Task: estimate the transition-state theory with Eckart tunneling on ωB97M-V//ωB97X-D3(BJ) result for the oxidative addition of SiH2Cl2 to Rh(hfac)(CO)2 in the gas phase, giving RhH(SiHCl2)(hfac)(CO)2 (hfac: hexafluoroacetylacetonate) (remark: this method missed its lab check on rates; may be far slower at low pressure).
Answer: log10 of the bimolecular rate constant in cm³/(molecule·s) at 100 °C (high-pressure limit) -22.1, log10 of the bimolecular rate constant in cm³/(molecule·s) at 200 °C (high-pressure limit) -20.7, log10 of the bimolecular rate constant in cm³/(molecule·s) at 300 °C (high-pressure limit) -19.8 and log10 of the bimolecular rate constant in cm³/(molecule·s) at 400 °C (high-pressure limit) -19.1

Task: estimate the transition-state theory with Eckart tunneling on ωB97M-V//ωB97X-D3(BJ) result for vapor-phase SiCl2 insertion into a bond of VOCl3 producing VO(SiCl3)Cl2 (remark: this method missed its lab check on rates; part of the path wasn't followed, so the barrier may be higher; overstated, as the saddle lies below the reactants; may be far slower at low pressure).
Answer: log10 of the bimolecular rate constant in cm³/(molecule·s) at 100 °C (high-pressure limit) -15.0, log10 of the bimolecular rate constant in cm³/(molecule·s) at 200 °C (high-pressure limit) -15.0, log10 of the bimolecular rate constant in cm³/(molecule·s) at 300 °C (high-pressure limit) -14.9 and log10 of the bimolecular rate constant in cm³/(molecule·s) at 400 °C (high-pressure limit) -14.8

Q: What does transition-state theory with Eckart tunneling on PW6B95-D3(BJ)//ωB97X-D3(BJ) give for the gas-phase ligand exchange Ir(hfac)(CO)2 + SiH2Cl2 → IrCl(CO)2 + SiH2ClOC(CF3)(CHC(CF3)(O)) (hfac: hexafluoroacetylacetonate) (remark: not checked against measurements)?
A: The log10 of the bimolecular rate constant in cm³/(molecule·s) at 100 °C (high-pressure limit) is -28.6, the log10 of the bimolecular rate constant in cm³/(molecule·s) at 200 °C (high-pressure limit) is -25.9, the log10 of the bimolecular rate constant in cm³/(molecule·s) at 300 °C (high-pressure limit) is -24.1 and the log10 of the bimolecular rate constant in cm³/(molecule·s) at 400 °C (high-pressure limit) is -22.8.

Task: estimate the transition-state theory with Eckart tunneling on CCSD(T)//ωB97X-D3(BJ) result for gas-phase abstraction from WO2Cl2 by GeH3 to form WO2Cl and GeH3Cl (remark: not checked against measurements; strong spin-orbit coupling is left out; its basis overbinds saddles with such heavy atoms, so the barrier is probably too low).
Answer: log10 of the bimolecular rate constant in cm³/(molecule·s) at 100 °C (high-pressure limit) -16.6, log10 of the bimolecular rate constant in cm³/(molecule·s) at 200 °C (high-pressure limit) -16.0, log10 of the bimolecular rate constant in cm³/(molecule·s) at 300 °C (high-pressure limit) -15.5 and log10 of the bimolecular rate constant in cm³/(molecule·s) at 400 °C (high-pressure limit) -15.2

Task: estimate the transition-state theory with Eckart tunneling on PBE0-D3(BJ)//ωB97X-D3(BJ) result for the gas-phase protolysis TiCpCl3 + HBr → TiCpBrCl2 + HCl (remark: the same calculation in ωB97M-V missed its lab check on rates).
Answer: log10 of the bimolecular rate constant in cm³/(molecule·s) at 100 °C (high-pressure limit) -21.0, log10 of the bimolecular rate constant in cm³/(molecule·s) at 200 °C (high-pressure limit) -19.6, log10 of the bimolecular rate constant in cm³/(molecule·s) at 300 °C (high-pressure limit) -18.6 and log10 of the bimolecular rate constant in cm³/(molecule·s) at 400 °C (high-pressure limit) -17.9

Q: What does transition-state theory with Eckart tunneling on ωB97M-V//ωB97X-D3(BJ) give for the gas-phase ligand-exchange reaction SiHCl3 + Ga(CH3)3 → SiCl3CH3 + GaH(CH3)2 (remark: not checked against measurements)?
A: The log10 of the bimolecular rate constant in cm³/(molecule·s) at 100 °C (high-pressure limit) is -29.3, the log10 of the bimolecular rate constant in cm³/(molecule·s) at 200 °C (high-pressure limit) is -26.4, the log10 of the bimolecular rate constant in cm³/(molecule·s) at 300 °C (high-pressure limit) is -24.4 and the log10 of the bimolecular rate constant in cm³/(molecule·s) at 400 °C (high-pressure limit) is -23.0.

Task: estimate the transition-state theory with Eckart tunneling on PBE0-D3(BJ)//ωB97X-D3(BJ) result for the gas-phase metathesis of IrCl3 with SiH3N(CH3)2 to form Ir(N(CH3)2)Cl2 and SiH3Cl (remark: not checked against measurements; needs a change of spin, so may be far slower; overstated, as the saddle lies below the reactants; strong spin-orbit coupling is left out).
Answer: triplet-channel log₁₀[k_∞(100 °C)/(cm³ molecule⁻¹ s⁻¹)] -9.5, triplet-channel log₁₀[k_∞(200 °C)/(cm³ molecule⁻¹ s⁻¹)] -9.5, triplet-channel log₁₀[k_∞(300 °C)/(cm³ molecule⁻¹ s⁻¹)] -9.8 and triplet-channel log₁₀[k_∞(400 °C)/(cm³ molecule⁻¹ s⁻¹)] -10.6

Task: estimate the transition-state theory with Eckart tunneling on PW6B95-D3(BJ)//ωB97X-D3(BJ) result for the gas-phase protolysis MoH2Cp2 + H2O2 → MoH(OOH)Cp2 + H2 (remark: the same calculation in ωB97M-V missed its lab check on rates).
Answer: log10 of the bimolecular rate constant in cm³/(molecule·s) at 100 °C (high-pressure limit) -40.0, log10 of the bimolecular rate constant in cm³/(molecule·s) at 200 °C (high-pressure limit) -34.5, log10 of the bimolecular rate constant in cm³/(molecule·s) at 300 °C (high-pressure limit) -30.8 and log10 of the bimolecular rate constant in cm³/(molecule·s) at 400 °C (high-pressure limit) -28.1

Q: What does transition-state theory with Eckart tunneling on CCSD(T)//ωB97X-D3(BJ) give for the gas-phase formation of Al(OH)3 and C2H6 from Al(C2H5)(OH)2 and H2O by protonolysis (remark: the same calculation in ωB97M-V missed its lab check on rates)?
A: The log10 of the bimolecular rate constant in cm³/(molecule·s) at 100 °C (high-pressure limit) is -13.7, the log10 of the bimolecular rate constant in cm³/(molecule·s) at 200 °C (high-pressure limit) is -13.6, the log10 of the bimolecular rate constant in cm³/(molecule·s) at 300 °C (high-pressure limit) is -13.5 and the log10 of the bimolecular rate constant in cm³/(molecule·s) at 400 °C (high-pressure limit) is -13.4.

Q: What does transition-state theory with Eckart tunneling on PBE0-D3(BJ)//ωB97X-D3(BJ) give for the gas-phase reaction MoH2Cp2 + Si(NH2)(OSiH3)3 → MoH(NH2)Cp2 + SiH(OSiH3)3 (second reactant: a molecular model of an amino group on oxide; surface modeled: silicon oxynitride) (remark: not checked against measurements; part of the path wasn't followed, so the barrier may be higher)?
A: The log10 of the bimolecular rate constant in cm³/(molecule·s) at 100 °C (high-pressure limit) is -43.0, the log10 of the bimolecular rate constant in cm³/(molecule·s) at 200 °C (high-pressure limit) is -37.8, the log10 of the bimolecular rate constant in cm³/(molecule·s) at 300 °C (high-pressure limit) is -34.3 and the log10 of the bimolecular rate constant in cm³/(molecule·s) at 400 °C (high-pressure limit) is -31.9.

Task: estimate the transition-state theory with Eckart tunneling on r²SCAN-D4//ωB97X-D3(BJ) result for the gas-phase oxidative addition Pt(CH3)2(CO) + CH3OH → PtH(CH3O)(CH3)2(CO) (remark: the same calculation in ωB97M-V missed its lab check on rates; may be far slower at low pressure).
Answer: log10 of the bimolecular rate constant in cm³/(molecule·s) at 100 °C (high-pressure limit) -26.0, log10 of the bimolecular rate constant in cm³/(molecule·s) at 200 °C (high-pressure limit) -23.6, log10 of the bimolecular rate constant in cm³/(molecule·s) at 300 °C (high-pressure limit) -22.0 and log10 of the bimolecular rate constant in cm³/(molecule·s) at 400 °C (high-pressure limit) -20.8

Q: What does transition-state theory with Eckart tunneling on PW6B95-D3(BJ)//ωB97X-D3(BJ) give for the gas-phase formation of W(PH2)Cl5 and HCl from WCl6 and PH3 by protonolysis (remark: the same calculation in ωB97M-V missed its lab check on rates)?
A: The log10 of the bimolecular rate constant in cm³/(molecule·s) at 100 °C (high-pressure limit) is -30.3, the log10 of the bimolecular rate constant in cm³/(molecule·s) at 200 °C (high-pressure limit) is -26.6, the log10 of the bimolecular rate constant in cm³/(molecule·s) at 300 °C (high-pressure limit) is -24.1 and the log10 of the bimolecular rate constant in cm³/(molecule·s) at 400 °C (high-pressure limit) is -22.4.